First-principles data

According to r2SCAN+rVV10, an unsupported (211) nanosheet comprising 5 cationic layers of antipolar Pbca-ZrO₂ (Miller indices referred to a 10.1 × 5.3 × 5.1 Å cell, under -1.5% biaxial strain, clean surfaces) (remark: not checked against measurements) has an in-plane normal stress of the equally strained bulk along the 7.21 Å lattice vector (positive in tension) of -6.39 GPa, a bulk in-plane stress normal to the 7.21 Å cell axis at the film's strain (negative if compressive) of -6.51 GPa, a σ_12 magnitude for bulk material strained to match the film (axis 1 along the 7.21 Å cell edge, axis 2 in-plane) of 0.61 GPa, an in-plane surface stress τ in the direction of the 7.21 Å cell vector (positive in tension) of 4.00 N/m, a surface stress component perpendicular to the 7.21 Å axis (positive in tension) of 3.93 N/m and an absolute shear surface stress along the 7.21 Å lattice vector of 0.25 N/m.